Simulation summary

- D019 MoRh3 (P63/mmc), (10-11) surface, ending in 2 Rh over MoRh: r2SCAN work function Φ 4.49 eV
- Hf<sub>3</sub>Lu<sub>4</sub>O<sub>12</sub> (P-1), Lu<sub>i</sub>: r2SCAN with HSE06 band edges (remark: further charges may be stable) zero-phonon line for hole capture in charge state +2 4.52 eV, relaxation energy for hole capture in charge state +2 0.81 eV, mean phonon energy E<sub>ph</sub> for capture of a hole by the +2 charge state 59 meV, HR factor S, lower limit (h⁺ capture, charge state +2) 13.7, ΔE<sub>b</sub> (classical, nonradiative hole capture, q = +2) 4.22 eV, peak emission energy E<sub>em</sub> for hole capture at charge +2 (if radiative) 3.71 eV
- CdGeN2 (I-42d), Cd vacancy: HSE06 (2-/-) thermodynamic transition level above the valence band edge 1.22 eV, (2-/-) thermodynamic transition level below the conduction band edge 0.80 eV
- Cu2MoSe4 (P-42m), interstitial Cu: r2SCAN+rVV10 with HSE06 band edges unpaired-spin count for q = +1 0.00, unpaired-spin count for q = 0 1